Task: estimate the r2SCAN meta-GGA result for monoclinic La₂O(CN₂)₂ [C2/c, no. 15] (at 600 kelvin).
Answer: frequency below which heat is carried (50%) 52 cm-1 and frequency below which heat is carried (90%) 131 cm-1

Task: estimate the r2SCAN meta-GGA result for orthorhombic BaLaAlO₄ [P2₁2₁2₁, no. 19] (at 300 kelvin).
Answer: frequency below which heat is carried (50%) 51 cm-1 and frequency below which heat is carried (90%) 193 cm-1

Task: estimate the r2SCAN meta-GGA result for CaCu2O4 [Pmna] (at 600 K).
Answer: frequency below which heat is carried (50%) 79 cm-1 and frequency below which heat is carried (90%) 240 cm-1

Q: What does r2SCAN+rVV10 give for tetragonal Ba₃GeS₅ [I4/mcm, no. 140] (at 300 kelvin)?
A: The frequency below which heat is carried (50%) is 36 cm-1 and the frequency below which heat is carried (90%) is 137 cm-1.